First-principles data

dissociation of adsorbed H2 into 2 adsorbed H on Si-terminated NiSi2(111) precovered with Cl at 9.5 atoms/nm², slab area 1.15 × 10⁻¹⁴ cm² per cell / harmonic transition-state theory on rev-vdW-DF2 (remark: this method missed its lab check on clean surfaces' barriers; the surface itself rearranges; DFT didn't follow the whole path) / log10 kf(200 °C) in s⁻¹ -0.1 / log10 kf(300 °C) in s⁻¹ 1.6 / log10 kf(400 °C) in s⁻¹ 2.8 / log10 of the site-normalized backward rate constant in s⁻¹ at unit coverages, 300 °C 4.3 / log10(reaction probability per collision from the gas) at 300 °C, site blocking by the layer ignored -10.2
reaction Ru(tmm)(CO)3* → Ru(CO)3* + tmm* on Al-terminated RuAl(100) precovered with 5.0 C2H5 per nm², 1.61 nm² cell, tmm: trimethylenemethane / harmonic transition-state theory on r2SCAN+rVV10//rev-vdW-DF2 (remark: the same calculation in rev-vdW-DF2 missed its lab check on clean surfaces' barriers; DFT didn't follow the whole path; may be too fast, as any rise to the separated fragments isn't counted) / log10 kf(200 °C) in s⁻¹ -6.9 / log10 kf(300 °C) in s⁻¹ -3.9 / log10 kf(400 °C) in s⁻¹ -1.8 / log10(reaction probability per collision from the gas) at 300 °C, site blocking by the layer ignored -17.7
CH3OH* dissociation into CH3* and OH* on Rh(211) with 2.8 preadsorbed CH2CHCH2 per nm², slab area 1.07 × 10⁻¹⁴ cm² per cell / harmonic transition-state theory on r2SCAN+rVV10//rev-vdW-DF2 (remark: the same calculation in rev-vdW-DF2 missed its lab check on clean surfaces' barriers; the slab's lower magnetic state isn't used) / log10 kf(200 °C) in s⁻¹ -5.7 / log10 kf(300 °C) in s⁻¹ -2.4 / log10 kf(400 °C) in s⁻¹ -0.1 / log10 of the site-normalized backward rate constant in s⁻¹ at unit coverages, 300 °C -7.3 / log10(reaction probability per collision from the gas) at 300 °C, site blocking by the layer ignored -12.3
reaction MoHCp(CO)3* → MoH(cyclo[CCHCHCHCH])(CO)3* + H* on Mo(110) precovered with 11.4 H per nm², slab area 1.75 × 10⁻¹⁴ cm² per cell / harmonic transition-state theory on rev-vdW-DF2 (remark: this method missed its lab check on clean surfaces' barriers; it may split as it lands; the barrier may be far too high, as the path may not begin at the reactant's lowest pose; may be too fast, as any rise to the separated fragments isn't counted) / log10 kf(200 °C) in s⁻¹ -6.3 / log10 kf(300 °C) in s⁻¹ -2.9 / log10 kf(400 °C) in s⁻¹ -0.5
the reaction CH2C(O)O* + O* → CHC(O)O* + OH* on Ir(100) / harmonic transition-state theory on RPBE//rev-vdW-DF2 / log10(kf/s⁻¹) at 200 °C, per site at unit coverages 0.9 / log10(kf/s⁻¹) at 300 °C, per site at unit coverages 3.0 / log10(kf/s⁻¹) at 400 °C, per site at unit coverages 4.5 / log10 of the site-normalized backward rate constant in s⁻¹ at unit coverages, 300 °C -1.2
H atom transfer from adsorbed CH3CH2CH2 to the Al-terminated NiAl(100) surface, leaving CH3CHCH2* / harmonic transition-state theory on RPBE//rev-vdW-DF2 (remark: the barrier may be too low, as DFT didn't follow the whole path) / log10 kf(200 °C) in s⁻¹ 3.1 / log10 kf(300 °C) in s⁻¹ 4.8 / log10 kf(400 °C) in s⁻¹ 6.1 / log10 of the site-normalized backward rate constant in s⁻¹ at unit coverages, 300 °C 2.7
N2H4* dissociating to NH2NH* + H* on Ru(10-15) at 2.4 Me-amd/nm², 1.69 nm² cell, Me-amd: N,N'-dimethylacetamidinate / harmonic transition-state theory on rev-vdW-DF2 (remark: this method missed its lab check on clean surfaces' barriers; the barrier may be too high, as the path starts above the reactants' lowest state) / log10 kf(200 °C) in s⁻¹ 7.0 / log10 kf(300 °C) in s⁻¹ 8.1 / log10 kf(400 °C) in s⁻¹ 8.9 / log10 of the site-normalized backward rate constant in s⁻¹ at unit coverages, 300 °C 4.2
reaction SiH3CH3* → CH3* + SiH3* on Si-terminated CoSi2(111) precovered with 0.7 iPr-dad per nm², 1.49 nm² cell, iPr-dad: 1,4-diisopropyl-1,4-diazabutadiene / harmonic transition-state theory on optB88-vdW//rev-vdW-DF2 (remark: the same calculation in rev-vdW-DF2 missed its lab check on clean surfaces' barriers) / log10 kf(200 °C) in s⁻¹ -9.6 / log10 kf(300 °C) in s⁻¹ -5.9 / log10 kf(400 °C) in s⁻¹ -3.3 / log10 of the site-normalized backward rate constant in s⁻¹ at unit coverages, 300 °C -10.0 / log10(reaction probability per collision from the gas) at 300 °C, site blocking by the layer ignored -16.9
surface step Hf(NH)Cl* + H* → Hf(NH)* + HCl* on the Hf/N-terminated (100) face of HfN / harmonic transition-state theory on RPBE//rev-vdW-DF2 (remark: freeing the products takes more than this barrier; the path's real top is probably higher; only an estimate, as no saddle converged; a reactant or product has no intact minimum) / log10(kf/s⁻¹) at 200 °C, per site at unit coverages -17.8 / log10(kf/s⁻¹) at 300 °C, per site at unit coverages -12.2 / log10(kf/s⁻¹) at 400 °C, per site at unit coverages -8.2
decomposition of Si2H6* to SiH3SiH2* + H* over silicon-terminated tetragonal MoSi2(112) with preadsorbed bromine (6.5 atoms/nm²), slab area 1.24 × 10⁻¹⁴ cm² per cell / harmonic transition-state theory on optB88-vdW//rev-vdW-DF2 (remark: the same calculation in rev-vdW-DF2 missed its lab check on clean surfaces' barriers; the surface itself rearranges; the layer has a lower arrangement that the search missed) / log10 kf(200 °C) in s⁻¹ 0.9 / log10 kf(300 °C) in s⁻¹ 2.7 / log10 kf(400 °C) in s⁻¹ 4.0
AlH(acac)* → AlH* + acac* on the Al-terminated Ni2Al3(10-11) surface, acac: acetylacetonate / harmonic transition-state theory on RPBE//rev-vdW-DF2 / log10 kf(200 °C) in s⁻¹ 2.1 / log10 kf(300 °C) in s⁻¹ 4.1 / log10 kf(400 °C) in s⁻¹ 5.5 / log10 of the site-normalized backward rate constant in s⁻¹ at unit coverages, 300 °C 4.5
reaction Al(C2H5)(Cp)* → Al(Cp)* + C2H5* on Al/Ir-terminated IrAl(110) / harmonic transition-state theory on optB88-vdW//rev-vdW-DF2 (remark: the same calculation in rev-vdW-DF2 missed its lab check on barriers; an adsorbate's ring lies on the surface, and has nearly left its metal; the barrier may be far too high, as the top wasn't joined to the reactant; no saddle, as the path falls straight to the products) / log10 kf(200 °C) in s⁻¹ 1.8 / log10 kf(300 °C) in s⁻¹ 3.9 / log10 kf(400 °C) in s⁻¹ 5.4
the reaction Ti(CH3CH(CH3)O)* → Ti(CH3C(CH3)O)* + H* on Si/Ti-terminated C54-TiSi2(131) (axes a < b < c) / harmonic transition-state theory on rev-vdW-DF2 (remark: this method missed its lab check on barriers) / log10 kf(200 °C) in s⁻¹ 4.1 / log10 kf(300 °C) in s⁻¹ 5.6 / log10 kf(400 °C) in s⁻¹ 6.7 / log10 of the site-normalized backward rate constant in s⁻¹ at unit coverages, 300 °C 7.7
cleavage of CH3N* into CH2N* and H* on the Al/Cu-terminated (101) surface of θ-phase CuAl2 / harmonic transition-state theory on optB88-vdW//rev-vdW-DF2 (remark: the same calculation in rev-vdW-DF2 missed its lab check on barriers) / log10 kf(200 °C) in s⁻¹ -0.6 / log10 kf(300 °C) in s⁻¹ 1.8 / log10 kf(400 °C) in s⁻¹ 3.4 / log10 of the site-normalized backward rate constant in s⁻¹ at unit coverages, 300 °C 6.0
decomposition of SiH3Cl* to SiH2Cl* + H* over silicon-terminated tetragonal WSi2(112) with preadsorbed fluorine (16.9 atoms/nm²), slab area 1.24 × 10⁻¹⁴ cm² per cell / harmonic transition-state theory on rev-vdW-DF2 (remark: this method missed its lab check on clean surfaces' barriers; the surface itself rearranges; the layer has a lower arrangement that the search missed; the barrier may be too high, as the path starts above the reactants' lowest state; the layer rearranges into a higher form than its reference, and a lower one may exist; may include a further rebuilding of the surface) / log10 kf(200 °C) in s⁻¹ -14.6 / log10 kf(300 °C) in s⁻¹ -10.1 / log10 kf(400 °C) in s⁻¹ -7.0
reaction Co(iPr-amd)2* + O* → Co(iPr-amd)* + CH3CH(CH3)NC(CH3)(O)NCH(CH3)CH3* on Co(0001), iPr-amd: N,N'-diisopropylacetamidinate / harmonic transition-state theory on RPBE//rev-vdW-DF2 (remark: close to its periodic image, so may depend on the cell's size; the barrier may be too low, as DFT didn't follow the whole path; the barrier may be far too high, as the path may not begin at the reactant's lowest pose; only an estimate, as no saddle converged) / log10(kf/s⁻¹) at 200 °C, per site at unit coverages -32.0 / log10(kf/s⁻¹) at 300 °C, per site at unit coverages -24.8 / log10(kf/s⁻¹) at 400 °C, per site at unit coverages -19.8 / log10 of the site-normalized backward rate constant in s⁻¹ at unit coverages, 300 °C -16.4
COH* → OH* + C* on the Si-terminated (021) facet of ZrSi2 in the c < a < b axis setting / harmonic transition-state theory on r2SCAN+rVV10//rev-vdW-DF2 (remark: the same calculation in rev-vdW-DF2 missed its lab check on barriers) / log10 kf(200 °C) in s⁻¹ 8.5 / log10 kf(300 °C) in s⁻¹ 9.1 / log10 kf(400 °C) in s⁻¹ 9.6 / log10 of the site-normalized backward rate constant in s⁻¹ at unit coverages, 300 °C -9.9